DFT results

Crystal & Symmetry & System & Functional & Remark & Result & observed \\
\hline
ordered Si0.5Ge0.25Sn0.25 & Pmm2, #25 & gallium at the silicon position (Ga_Si) (next to 2 Si and 2 Sn), 1-in-16 doping, with -2.4% equibiaxial strain parallel to (001), a {001} plane of the underlying tetragonal lattice & mBJ & - & theoretical widest gap near the Fermi level 0.346 eV; theoretical gap between filled and empty levels 0.000 eV & - \\
HfZr2N3 & I4/mmm & (001) surface, 6.9 Å film & DFT (r2SCAN) & - & density of states within about 0.2 eV of the Fermi level 0.322 states/eV per atom & - \\
ordered SiTe0.5S1.5 & C2, #5 & - & PBE0 & - & theoretical widest gap near the Fermi level 3.872 eV; theoretical gap between filled and empty levels 3.872 eV & - \\
Mo2SSe3 & P2/m & - & PBE+D3(BJ) & - & formation energy -0.77 eV/atom & - \\
Ti5V3Si8 & Cmmm, #65 & neutral vacant titanium site (Va_Ti) (site 1 of 3), 32-atom supercell, referenced to the pure elements & DFT (LDA) & doubtful: it includes the strain energy of another functional's geometry & formation energy 1.95 eV & - \\
ordered W0.5Mo0.5N & P3m1, #156 & - & r2SCAN+rVV10+SOC & - & formation energy -0.21 eV/atom & - \\
A15 Nb3Ir & - & gold at the iridium position (Au_Ir), on 1 of 8 sublattice sites & DFT (PBEsol) & - & density of states within about 0.4 eV of the Fermi level 0.803 states/eV per atom & - \\
MnAu2 & I4/mmm, #139 & - & SevenNet-l3i5 (machine-learned potential) & - & volume 17.0 Å³/atom & - \\
CdZn4Se3Te2 & R3m, #160 & - & PET-OMAD-S+D3(BJ) (machine-learned potential) & - & elastic constant C44 17.76 GPa & - \\
ordered Mg0.5Zn0.5O & P3m1, #156 & (11-20) surface plane, 9.8 Å thick film & DFT (r2SCAN) & - & ionization potential 5.95 eV & - \\
Fe & Fm-3m & (111) surface, 5.9 Å film & DFT (PBEsol) & doubtful & density of states within about 0.2 eV of the Fermi level 2.108 states/eV per atom; spin polarisation near the Fermi level 7.20 %; largest spin moment on one atom 1.253 μB & - \\
AuCu3-type ScIn3 & Pm-3m, #221 & (111) surface plane, 10.3 Å thick film & PET-MAD-S 1.6 (machine-learned potential) & - & surface energy 0.73 J/m2 & - \\
zincblende InP & - & (110) surface plane, 8.3 Å thick film & DFT (PBEsol) & - & ionization potential 5.24 eV & ionisation energy = 5.69 eV ((110) face, photothreshold) \\
AlBNP & P-6m2 & neutral B-on-Al antisite, 48-atom cell, from the pure elements & PBE+D3(BJ) & - & formation energy 1.22 eV & - \\
AlIn3Sb3N & R3m, #160 & - & MACE-MPA-0 (machine-learned potential) & - & bulk modulus 51 GPa & - \\
cubic CaF2 & - & - & PBE+D4 & - & theoretical widest gap near the Fermi level 7.138 eV; theoretical gap between filled and empty levels 7.138 eV & band gap = 12.6 eV \\
InGaPAs & P3m1, #156 & - & PW91 & - & theoretical smallest direct gap 0.329 eV & - \\
ordered Mg0.75Hg0.25Te & P-43m, #215 & - & DFT (PBEsol) & - & energy of mixing from MgTe and HgTe in the F-43m structure 8.371 meV/atom & - \\
Fe2PAsSe6 & Cm & - & rev-vdW-DF2 & - & density of states within about 0.2 eV of the Fermi level 0.726 states/eV per atom & - \\
ordered InSb0.5As0.5 & P-4m2, #115 & - & DFT (PBEsol) & - & density 5.691 g/cm³; mean distance to the nearest neighbour 2.695 Å; mean distance from As to its 4 nearest neighbours 2.665 Å; mean distance from Sb to its 4 nearest neighbours 2.785 Å & - \\
Mg5Al3 & Amm2, #38 & - & MACE-MPA-0 (machine-learned potential) & - & shear modulus (Hill average) 17.48 GPa; Young's modulus (Hill average) 46.92 GPa; highest zone-centre vibration of the computed cell 257.2 cm⁻¹; energy of mixing from Mg and Al in the P63/mmc structure 10.38 meV/atom; Poisson's ratio (Hill average) 0.343; longitudinal speed of sound in a polycrystal 5.920 km/s & - \\
IrCu3Al5 & Imm2 & (010) surface, 19.5 Å film & PET-OMat-S (machine-learned potential) & - & surface energy 1.12 J/m2 & - \\
L10 CoNi & - & (110) surface plane, 6.9 Å thick film & DFT (PBEsol) & - & work function 4.85 eV & - \\
CsRbPtI6 & F-43m & - & DFT (PBE) & - & volume 44.7 Å³/atom & - \\